Relaxed structures from a DFT study of MeOH adsorbed on bare WC(0001), ending in W

They can include metastable forms and reference structures, such as a clean host or a free molecule. Learned potentials proposed many of the starting structures, and made any amorphous part.

A slab (C37H4OW48), relaxed in r2SCAN+rVV10 with the first 36 atoms held:
90
Lattice="10.0706 0 0 -5.0353 8.7213 0 0 0 25" pbc="T T F"
W 0 0 5
W 5.035 0 5
W 2.518 1.454 5
W 7.553 1.454 5
W 0 2.907 5
W 5.035 2.907 5
W -2.518 4.361 5
W 2.518 4.361 5
W 0 5.814 5
W 5.035 5.814 5
W -2.518 7.268 5
W 2.518 7.268 5
C 1.679 0 6.416
C 6.714 0 6.416
C -0.839 1.454 6.416
C 4.196 1.454 6.416
C 1.679 2.907 6.416
C 6.714 2.907 6.416
C -0.839 4.361 6.416
C 4.196 4.361 6.416
C -3.357 5.814 6.416
C 1.679 5.814 6.416
C -0.839 7.268 6.416
C 4.196 7.268 6.416
W 0 0 7.833
W 5.035 0 7.833
W 2.518 1.454 7.833
W 7.553 1.454 7.833
W 0 2.907 7.833
W 5.035 2.907 7.833
W -2.518 4.361 7.833
W 2.518 4.361 7.833
W 0 5.814 7.833
W 5.035 5.814 7.833
W -2.518 7.268 7.833
W 2.518 7.268 7.833
C 1.679 0 9.255
C 6.714 0 9.253
C -0.839 1.454 9.253
C 4.196 1.453 9.253
C 1.679 2.907 9.253
C 6.714 2.908 9.253
C -0.84 4.362 9.253
C 4.197 4.361 9.253
C -3.356 5.816 9.255
C 1.679 5.815 9.253
C -0.84 7.268 9.254
C 4.197 7.268 9.253
W 0.002 -0.001 10.672
W 2.518 1.451 10.672
W 7.552 1.454 10.67
W 0 2.909 10.669
W 5.035 2.906 10.669
W -2.518 4.363 10.672
W 2.518 4.361 10.67
W -0.002 5.816 10.671
W 5.038 5.816 10.672
W -2.517 7.268 10.675
W 2.519 7.268 10.67
W -0.002 8.72 10.671
C 4.194 1.45 12.104
C 9.229 1.455 12.099
C 1.677 2.904 12.102
C 6.711 2.905 12.101
C -0.841 4.361 12.101
C 4.195 4.358 12.101
C -3.35 5.827 12.114
C 1.679 5.813 12.101
C -0.854 7.266 12.113
C 4.198 7.266 12.103
C -3.352 8.707 12.117
C 1.676 8.718 12.102
W 10.06 0.011 13.454
W 2.51 1.466 13.458
W 7.553 1.452 13.46
W -0.003 2.909 13.458
W 5.033 2.906 13.458
W 7.546 4.348 13.456
W 2.517 4.36 13.461
W 0.012 5.812 13.454
W 5.03 5.803 13.457
W -2.512 7.264 13.527
W 2.52 7.267 13.459
W 0.013 8.72 13.456
O -2.548 7.368 15.783
H -3.476 7.564 15.976
H -2.57 5.389 16.465
H -1.001 6.234 16.469
C -2.066 6.338 16.669
H -2.229 6.655 17.7

A slab (C37H4OW48), relaxed in r2SCAN+rVV10 with the first 36 atoms held:
90
Lattice="10.0706 0 0 -5.0353 8.7213 0 0 0 25" pbc="T T F"
W 0 0 5
W 5.035 0 5
W 2.518 1.454 5
W 7.553 1.454 5
W 0 2.907 5
W 5.035 2.907 5
W -2.518 4.361 5
W 2.518 4.361 5
W 0 5.814 5
W 5.035 5.814 5
W -2.518 7.268 5
W 2.518 7.268 5
C 1.679 0 6.416
C 6.714 0 6.416
C -0.839 1.454 6.416
C 4.196 1.454 6.416
C 1.679 2.907 6.416
C 6.714 2.907 6.416
C -0.839 4.361 6.416
C 4.196 4.361 6.416
C -3.357 5.814 6.416
C 1.679 5.814 6.416
C -0.839 7.268 6.416
C 4.196 7.268 6.416
W 0 0 7.833
W 5.035 0 7.833
W 2.518 1.454 7.833
W 7.553 1.454 7.833
W 0 2.907 7.833
W 5.035 2.907 7.833
W -2.518 4.361 7.833
W 2.518 4.361 7.833
W 0 5.814 7.833
W 5.035 5.814 7.833
W -2.518 7.268 7.833
W 2.518 7.268 7.833
C 1.679 0 9.253
C 6.714 0.001 9.253
C -0.84 1.455 9.253
C 4.196 1.454 9.253
C 1.678 2.908 9.253
C 6.714 2.909 9.254
C -0.84 4.361 9.255
C 4.197 4.361 9.253
C -3.356 5.814 9.255
C 1.679 5.815 9.253
C -0.84 7.268 9.253
C 4.197 7.268 9.253
W 0 0.002 10.669
W 5.035 -0.001 10.67
W 2.517 1.453 10.67
W 7.553 1.456 10.672
W -0.003 2.909 10.672
W 5.037 2.908 10.671
W -2.518 4.36 10.675
W 2.519 4.361 10.669
W -0.002 5.813 10.672
W 5.037 5.813 10.672
W -2.518 7.265 10.672
W 2.518 7.268 10.67
C 6.713 0 12.102
C 4.195 1.451 12.101
C 9.229 1.454 12.103
C 1.677 2.906 12.102
C 6.72 2.918 12.113
C -0.855 4.36 12.117
C 4.197 4.359 12.101
C 1.68 5.812 12.099
C 6.721 5.798 12.114
C -0.842 7.264 12.103
C 4.196 7.268 12.101
C -3.36 8.72 12.101
W -0.001 0.002 13.458
W 7.546 1.442 13.456
W 2.517 1.452 13.461
W 0.015 2.906 13.458
W 5.028 2.896 13.455
W 2.52 4.361 13.458
W 7.546 4.357 13.527
W 0.014 5.816 13.454
W 5.026 5.824 13.455
W -2.524 7.276 13.456
W 2.517 7.266 13.461
W 0 8.72 13.46
O -2.416 4.328 15.784
H -1.778 5.032 15.975
H 5.895 3.569 16.473
H 5.956 5.35 16.46
C 6.521 4.437 16.669
H 6.876 4.423 17.7

A slab (C37H4OW48), relaxed in r2SCAN+rVV10 with the first 36 atoms held:
90
Lattice="10.0706 0 0 -5.0353 8.7213 0 0 0 25" pbc="T T F"
W 0 0 5
W 5.035 0 5
W 2.518 1.454 5
W 7.553 1.454 5
W 0 2.907 5
W 5.035 2.907 5
W -2.518 4.361 5
W 2.518 4.361 5
W 0 5.814 5
W 5.035 5.814 5
W -2.518 7.268 5
W 2.518 7.268 5
C 1.679 0 6.416
C 6.714 0 6.416
C -0.839 1.454 6.416
C 4.196 1.454 6.416
C 1.679 2.907 6.416
C 6.714 2.907 6.416
C -0.839 4.361 6.416
C 4.196 4.361 6.416
C -3.357 5.814 6.416
C 1.679 5.814 6.416
C -0.839 7.268 6.416
C 4.196 7.268 6.416
W 0 0 7.833
W 5.035 0 7.833
W 2.518 1.454 7.833
W 7.553 1.454 7.833
W 0 2.907 7.833
W 5.035 2.907 7.833
W -2.518 4.361 7.833
W 2.518 4.361 7.833
W 0 5.814 7.833
W 5.035 5.814 7.833
W -2.518 7.268 7.833
W 2.518 7.268 7.833
C 1.679 -0.001 9.255
C 6.714 0 9.253
C -0.839 1.454 9.253
C 4.196 1.453 9.253
C 1.679 2.907 9.253
C 6.714 2.908 9.253
C -0.84 4.362 9.253
C 4.196 4.361 9.253
C -3.356 5.816 9.255
C 1.679 5.815 9.253
C -0.84 7.268 9.254
C 4.197 7.269 9.253
W 0.002 -0.001 10.672
W 2.518 1.451 10.672
W 7.553 1.454 10.67
W -0.001 2.909 10.669
W 5.035 2.906 10.669
W -2.518 4.364 10.672
W 2.517 4.361 10.67
W -0.002 5.815 10.671
W 5.037 5.815 10.672
W -2.517 7.268 10.675
W 2.519 7.268 10.67
W -0.002 8.72 10.671
C 4.194 1.45 12.101
C -0.84 1.454 12.101
C 1.675 2.905 12.101
C 6.713 2.907 12.102
C -0.842 4.361 12.103
C 4.194 4.356 12.099
C -3.351 5.826 12.116
C 1.677 5.813 12.101
C -0.854 7.266 12.113
C 4.198 7.266 12.103
C -3.35 8.705 12.114
C 1.678 8.718 12.102
W 5.047 0 13.454
W 10.064 0.009 13.456
W 2.511 1.464 13.456
W 7.553 1.452 13.461
W -0.003 2.909 13.458
W 5.033 2.905 13.458
W 7.545 4.348 13.458
W 2.518 4.359 13.46
W 0.013 5.813 13.455
W 5.027 5.802 13.454
W -2.512 7.271 13.527
W 2.519 7.266 13.46
O -2.544 7.165 15.786
H -3.483 7.026 15.979
H 2.569 0.422 16.469
H -0.94 8.223 16.459
C -2.007 8.171 16.668
H -2.175 7.861 17.7

A slab (C37H4OW48), relaxed in r2SCAN+rVV10 with the first 36 atoms held:
90
Lattice="10.0706 0 0 -5.0353 8.7213 0 0 0 25" pbc="T T F"
W 0 0 5
W 5.035 0 5
W 2.518 1.454 5
W 7.553 1.454 5
W 0 2.907 5
W 5.035 2.907 5
W -2.518 4.361 5
W 2.518 4.361 5
W 0 5.814 5
W 5.035 5.814 5
W -2.518 7.268 5
W 2.518 7.268 5
C 1.679 0 6.416
C 6.714 0 6.416
C -0.839 1.454 6.416
C 4.196 1.454 6.416
C 1.679 2.907 6.416
C 6.714 2.907 6.416
C -0.839 4.361 6.416
C 4.196 4.361 6.416
C -3.357 5.814 6.416
C 1.679 5.814 6.416
C -0.839 7.268 6.416
C 4.196 7.268 6.416
W 0 0 7.833
W 5.035 0 7.833
W 2.518 1.454 7.833
W 7.553 1.454 7.833
W 0 2.907 7.833
W 5.035 2.907 7.833
W -2.518 4.361 7.833
W 2.518 4.361 7.833
W 0 5.814 7.833
W 5.035 5.814 7.833
W -2.518 7.268 7.833
W 2.518 7.268 7.833
C 1.679 -0.001 9.255
C 6.714 0 9.253
C -0.839 1.454 9.253
C 4.196 1.453 9.253
C 1.679 2.907 9.253
C 6.714 2.908 9.253
C -0.84 4.362 9.253
C 4.196 4.361 9.253
C -3.356 5.816 9.254
C 1.678 5.815 9.253
C -0.84 7.268 9.255
C 4.197 7.268 9.253
W 2.517 1.451 10.672
W 7.553 1.454 10.67
W 0 2.909 10.669
W 5.035 2.906 10.67
W -2.517 4.363 10.672
W 2.517 4.36 10.67
W -0.003 5.816 10.672
W 5.037 5.815 10.671
W -2.518 7.268 10.675
W 2.519 7.268 10.669
W -5.033 8.72 10.672
W -0.002 8.72 10.672
C 4.193 1.45 12.103
C -0.84 1.454 12.101
C 1.675 2.905 12.101
C 6.713 2.907 12.102
C -0.842 4.361 12.103
C 4.195 4.358 12.101
C -3.351 5.825 12.113
C 1.677 5.813 12.102
C -0.855 7.267 12.117
C 4.197 7.266 12.101
C -3.349 8.706 12.114
C 1.68 8.719 12.099
W 5.049 0.002 13.454
W 10.062 0.01 13.455
W 2.511 1.462 13.456
W 7.552 1.452 13.461
W -0.001 2.909 13.458
W 5.035 2.905 13.46
W 7.546 4.349 13.456
W 2.517 4.359 13.461
W 0.015 5.813 13.458
W 5.028 5.803 13.455
W -2.524 7.264 13.527
W 2.52 7.268 13.458
O -2.414 7.234 15.784
H -1.782 7.942 15.976
H 5.9 6.464 16.47
H -4.116 8.245 16.465
C -3.547 7.333 16.67
H -3.192 7.316 17.701

A slab (C37H4OW48), relaxed in rev-vdW-DF2 with the first 36 atoms held:
90
Lattice="10.1008 0 0 -5.0504 8.7475 0 0 0 25.075" pbc="T T F"
W 0 0 5.015
W 5.05 0 5.015
W 2.526 1.458 5.015
W 7.576 1.458 5.015
W 0 2.916 5.015
W 5.05 2.916 5.015
W -2.526 4.374 5.015
W 2.526 4.374 5.015
W 0 5.831 5.015
W 5.05 5.831 5.015
W -2.526 7.29 5.015
W 2.526 7.29 5.015
C 1.684 0 6.435
C 6.734 0 6.435
C -0.842 1.458 6.435
C 4.209 1.458 6.435
C 1.684 2.916 6.435
C 6.734 2.916 6.435
C -0.841 4.374 6.435
C 4.209 4.374 6.435
C -3.367 5.831 6.435
C 1.684 5.831 6.435
C -0.842 7.29 6.435
C 4.209 7.29 6.435
W 0 0 7.856
W 5.05 0 7.856
W 2.526 1.458 7.856
W 7.576 1.458 7.856
W 0 2.916 7.856
W 5.05 2.916 7.856
W -2.526 4.374 7.856
W 2.526 4.374 7.856
W 0 5.831 7.856
W 5.05 5.831 7.856
W -2.526 7.29 7.856
W 2.526 7.29 7.856
C 1.684 0 9.283
C 6.734 0 9.281
C -0.841 1.459 9.281
C 4.208 1.457 9.281
C 1.684 2.916 9.281
C 6.734 2.917 9.281
C -0.842 4.375 9.281
C 4.209 4.374 9.281
C -3.366 5.833 9.283
C 1.684 5.832 9.281
C -0.843 7.29 9.282
C 4.21 7.29 9.281
W 0.003 -0.001 10.704
W 2.525 1.455 10.705
W 7.575 1.458 10.702
W 0 2.917 10.701
W 5.05 2.915 10.702
W -2.525 4.376 10.705
W 2.526 4.374 10.703
W -0.001 5.833 10.704
W 5.053 5.833 10.705
W -2.525 7.29 10.707
W 2.526 7.29 10.702
W -0.002 8.747 10.704
C -0.844 1.46 12.136
C 4.207 1.454 12.14
C 1.683 2.914 12.139
C 6.731 2.914 12.137
C -0.843 4.375 12.138
C 4.208 4.371 12.138
C 1.685 5.832 12.138
C -0.857 7.288 12.149
C 4.211 7.288 12.14
C 1.682 8.745 12.139
C -3.359 5.846 12.151
C -3.361 8.733 12.154
W 5.063 0.001 13.496
W 10.09 0.011 13.494
W 2.518 1.472 13.498
W 7.576 1.457 13.499
W -0.003 2.918 13.497
W 5.049 2.915 13.497
W 2.525 4.374 13.5
W 7.57 4.361 13.496
W 0.012 5.829 13.494
W 5.044 5.822 13.497
W 2.528 7.289 13.499
W -2.518 7.285 13.563
O -2.57 7.41 15.826
H -3.509 7.643 15.987
H -2.699 5.424 16.52
H -1.082 6.202 16.55
C -2.152 6.357 16.731
H -2.322 6.689 17.765

A slab (C37H4OW48), relaxed in vdW-DF2 with the first 36 atoms held:
90
Lattice="10.3133 0 0 -5.1566 8.9315 0 0 0 25.6025" pbc="T T F"
W 0 0 5.12
W 5.156 0 5.12
W 2.579 1.489 5.12
W 7.735 1.489 5.12
W 0 2.977 5.12
W 5.156 2.977 5.12
W -2.579 4.466 5.12
W 2.579 4.466 5.12
W 0 5.954 5.12
W 5.156 5.954 5.12
W -2.579 7.443 5.12
W 2.579 7.443 5.12
C 1.719 0 6.571
C 6.876 0 6.571
C -0.859 1.489 6.571
C 4.297 1.489 6.571
C 1.719 2.977 6.571
C 6.876 2.977 6.571
C -0.859 4.466 6.571
C 4.297 4.466 6.571
C -3.438 5.954 6.571
C 1.72 5.954 6.571
C -0.859 7.443 6.571
C 4.297 7.443 6.571
W 0 0 8.022
W 5.156 0 8.022
W 2.579 1.489 8.022
W 7.735 1.489 8.022
W 0 2.977 8.022
W 5.156 2.977 8.022
W -2.579 4.466 8.022
W 2.579 4.466 8.022
W 0 5.954 8.022
W 5.156 5.954 8.022
W -2.579 7.443 8.022
W 2.579 7.443 8.022
C 1.72 0 9.476
C 6.875 0 9.473
C -0.859 1.489 9.473
C 4.297 1.488 9.473
C 1.719 2.977 9.473
C 6.876 2.978 9.473
C -0.86 4.467 9.473
C 4.298 4.466 9.473
C -3.437 5.956 9.476
C 1.719 5.955 9.473
C -0.861 7.443 9.475
C 4.298 7.443 9.474
W 5.154 -0.001 10.924
W 2.579 1.486 10.925
W 7.734 1.489 10.922
W 0 2.979 10.921
W 5.156 2.977 10.921
W -2.578 4.469 10.925
W 2.579 4.466 10.922
W -0.002 5.956 10.924
W 5.159 5.956 10.925
W -2.578 7.444 10.93
W 2.579 7.443 10.922
W -5.154 8.931 10.924
C 4.295 1.485 12.388
C 9.452 1.49 12.384
C 1.718 2.975 12.386
C 6.873 2.976 12.385
C -0.861 4.466 12.386
C 4.297 4.463 12.385
C -3.43 5.969 12.401
C 1.719 5.954 12.385
C -0.876 7.441 12.399
C 4.299 7.441 12.388
C -3.432 8.917 12.404
C 1.717 8.929 12.386
W 5.171 0.002 13.772
W 10.302 0.013 13.77
W 2.57 1.505 13.773
W 7.735 1.488 13.776
W -0.003 2.979 13.774
W 5.155 2.976 13.773
W 2.578 4.466 13.776
W 7.729 4.452 13.772
W 5.149 5.944 13.773
W 0.013 5.952 13.77
W -2.571 7.437 13.842
W 2.581 7.443 13.775
O -2.607 7.612 16.198
H -3.504 7.942 16.392
H -2.86 5.672 17.009
H -1.201 6.329 16.987
C -2.247 6.56 17.17
H -2.382 6.957 18.175

A slab (C37H4OW48), relaxed in RPBE with the first 36 atoms held:
90
Lattice="10.1612 0 0 -5.0806 8.7998 0 0 0 25.225" pbc="T T F"
W 0 0 5.045
W 5.08 0 5.045
W 2.541 1.467 5.045
W 7.621 1.467 5.045
W 0 2.933 5.045
W 5.08 2.933 5.045
W -2.541 4.4 5.045
W 2.541 4.4 5.045
W 0 5.866 5.045
W 5.08 5.866 5.045
W -2.541 7.333 5.045
W 2.541 7.333 5.045
C 1.694 0 6.474
C 6.774 0 6.474
C -0.847 1.467 6.474
C 4.234 1.467 6.474
C 1.694 2.933 6.474
C 6.774 2.933 6.474
C -0.847 4.4 6.474
C 4.234 4.4 6.474
C -3.387 5.866 6.474
C 1.694 5.866 6.474
C -0.847 7.333 6.474
C 4.234 7.333 6.474
W 0 0 7.904
W 5.08 0 7.904
W 2.541 1.467 7.904
W 7.621 1.467 7.904
W 0 2.933 7.904
W 5.08 2.933 7.904
W -2.541 4.4 7.904
W 2.541 4.4 7.904
W 0 5.866 7.904
W 5.08 5.866 7.904
W -2.541 7.333 7.904
W 2.541 7.333 7.904
C 1.695 -0.001 9.338
C 6.774 0 9.335
C -0.846 1.467 9.335
C 4.233 1.466 9.335
C 1.694 2.933 9.335
C 6.774 2.934 9.335
C -0.847 4.401 9.335
C 4.234 4.401 9.335
C -3.386 5.869 9.338
C 1.694 5.867 9.335
C -0.848 7.334 9.337
C 4.235 7.333 9.336
W 2.541 1.464 10.767
W 7.62 1.467 10.763
W 0 2.935 10.763
W 5.08 2.933 10.763
W -2.541 4.402 10.766
W 2.541 4.4 10.764
W -0.002 5.868 10.765
W 5.083 5.868 10.767
W -2.54 7.334 10.771
W 2.541 7.333 10.763
W -5.078 8.799 10.766
W -0.003 8.799 10.766
C 4.232 1.463 12.211
C 9.312 1.468 12.206
C 1.692 2.931 12.209
C 6.772 2.931 12.208
C -0.849 4.4 12.209
C 4.233 4.397 12.209
C -3.38 5.879 12.225
C 1.694 5.866 12.208
C -0.862 7.331 12.222
C 4.235 7.331 12.21
C -3.382 8.785 12.227
C 1.691 8.797 12.209
W 5.093 0.001 13.571
W 10.149 0.011 13.569
W 2.534 1.48 13.573
W 7.621 1.466 13.574
W -0.002 2.934 13.573
W 5.079 2.932 13.572
W 2.54 4.4 13.575
W 7.616 4.387 13.572
W 0.011 5.863 13.57
W 5.073 5.858 13.573
W -2.534 7.328 13.642
W 2.542 7.333 13.574
O -2.596 7.51 15.999
H -3.531 7.765 16.116
H -2.843 5.573 16.817
H -1.189 6.263 16.83
C -2.251 6.485 16.977
H -2.416 6.885 17.987
